Simulation summary

LDA gives an aluminum-on-cadmium substitution (Al_Cd) in cadmium cyanamide (CdCN2) (R-3m) (on 1 of 8 sublattice sites) (remark: doubtful: it includes the strain energy of another functional's geometry) a substitution energy of -1.85 eV.

rev-vdW-DF2 gives a neutral barium self-interstitial (Ba_i) in BaGa2Pt2 (I4/mmm) (25-atom simulation cell) an electronic density of states near the Fermi level (within about 0.4 eV) of 0.443 states/eV per atom.

M08-SO gives a bromine-on-oxygen substitution (Br_O) (1-fold site) in BaO8TiV2 (P-3m1) (on 1 of 24 sublattice sites) a computed energy separation between the highest filled and lowest empty states of 5.859 eV, a net magnetic moment of the simulation cell (spin only) of 1 μ_B and a largest atomic spin magnetic moment of 0.914 μ_B.

r2SCAN gives Cd2S3TeZn2 (11-20) (R3m) (4.0 Å slab) an EA of 3.31 eV.